[r2SCAN+rVV10] GeLiMgNaSe₄ in I4̄, tetragonal: shear modulus = 10 GPa, elastic modulus (E) = 28 GPa
[r2SCAN] GeSb in R3m: shear modulus = 21 GPa, elastic modulus (E) = 52 GPa
[r2SCAN+rVV10] beta-cadmium(II) oxalate: shear modulus = 29 GPa, elastic modulus (E) = 75 GPa
[r2SCAN] antifluorite magnesium methanide: shear modulus = 89 GPa, elastic modulus (E) = 205 GPa
[r2SCAN] MgAl2Si10O24 in P1: shear modulus = 15 GPa, elastic modulus (E) = 42 GPa
[r2SCAN] Ge₄O₁₂Sn₃Ti in P1̄, triclinic: shear modulus = 25 GPa, elastic modulus (E) = 61 GPa
[r2SCAN] Au₃Sb₄Y₃ in I4̄3d, cubic: shear modulus = 43 GPa, elastic modulus (E) = 110 GPa
[r2SCAN+rVV10] AgGaTeSe in I212121: shear modulus = 16 GPa, elastic modulus (E) = 43 GPa
[r2SCAN] nickel monotelluride in Cmcm, orthorhombic: shear modulus = 33 GPa, elastic modulus (E) = 86 GPa
[r2SCAN] Y4Ni3Si in Pmm2: shear modulus = 25 GPa, elastic modulus (E) = 68 GPa
[r2SCAN+rVV10] CsRbC2O4 in Pmc21: shear modulus = 10 GPa, elastic modulus (E) = 26 GPa
[r2SCAN] ScTi5N4 in P-1: shear modulus = 140 GPa, elastic modulus (E) = 339 GPa